{"compound": "orthorhombic NaLi2Zr3Se4S2", "space_group": "Fddd, #70", "method": "r2SCAN", "density [g/cm³]": 4.89, "energy above competing phases [meV/atom]": 97, "cohesive energy [eV/atom]": 4.65, "states at Fermi level [per eV per atom]": 0.38}
{"compound": "monoclinic Ni(ClO3)2 (nickel chlorate)", "space_group": "P21/c, #14", "method": "r²SCAN+U", "density [g/cm³]": 3.00, "energy above competing phases [meV/atom]": 56}
{"compound": "orthorhombic Cs2SiP2", "space_group": "Ibam, #72", "method": "r2SCAN", "density [g/cm³]": 3.53, "energy above competing phases [meV/atom]": -119, "cohesive energy [eV/atom]": 3.18}
{"compound": "MgGeAs2", "space_group": "P-4m2", "method": "r2SCAN", "density [g/cm³]": 4.16, "energy above competing phases [meV/atom]": 71, "cohesive energy [eV/atom]": 3.12}
{"compound": "hexagonal BaPd3Au2", "space_group": "P6/mmm, #191", "method": "r2SCAN", "density [g/cm³]": 11.47, "energy above competing phases [meV/atom]": -10, "cohesive energy [eV/atom]": 4.04, "states at Fermi level [per eV per atom]": 0.48}
{"compound": "orthorhombic VOF (vanadium(III) oxyfluoride)", "space_group": "Pnma, #62", "expt.": "VOF (rutile, P42/mnm): density = 4.46 g/cm³ (directly observed density)", "method": "r²SCAN+U", "density [g/cm³]": 3.97, "energy above competing phases [meV/atom]": 23}
{"compound": "tetragonal Ba2Pd", "space_group": "P42/mnm, #136", "method": "PBEsol", "density [g/cm³]": 5.00, "states at Fermi level [per eV per atom]": 0.37}
{"compound": "cubic ScPt6In", "space_group": "Fm-3m, #225", "method": "r2SCAN", "density [g/cm³]": 17.30, "energy above competing phases [meV/atom]": 30, "cohesive energy [eV/atom]": 5.83, "states at Fermi level [per eV per atom]": 0.75}
{"compound": "monoclinic OF (oxygen monofluoride)", "space_group": "C2, #5", "expt.": "OF (solid): density = 1.912 g/cm³ (108 K, solid state)", "method": "r²SCAN+rVV10", "density [g/cm³]": 2.14, "energy above competing phases [meV/atom]": 10, "cohesive energy [eV/atom]": 1.98}
{"compound": "PdAs2Se2", "space_group": "R-3m", "method": "r²SCAN+rVV10", "density [g/cm³]": 6.66, "energy above competing phases [meV/atom]": 92, "cohesive energy [eV/atom]": 3.38, "states at Fermi level [per eV per atom]": 0.37}
{"compound": "orthorhombic ordered Mg0.5Hg0.5Sb2", "space_group": "F222, #22", "method": "r²SCAN+rVV10", "density [g/cm³]": 6.33, "energy above competing phases [meV/atom]": 72, "cohesive energy [eV/atom]": 2.34}
{"compound": "monoclinic Cs3KSnO4", "space_group": "P21/c, #14", "method": "r2SCAN", "density [g/cm³]": 4.69, "energy above competing phases [meV/atom]": -9, "cohesive energy [eV/atom]": 3.59}